Calculated properties

When the reaction O-H* + Si2H6 → O-SiH2(SiH3)* + H2 on a-HfO$_2$ with a surface OH coverage of 6.7 per nm² (supercell area of 1.19 nm²) is calculated with r2SCAN+rVV10 (remark: this method missed its lab check on barriers; one patch of a glass that a learned potential made), the barrier height measured from the adsorbed state is 0.79 eV and the E$_{TS}$ − E(separated reactants) is 0.19 eV.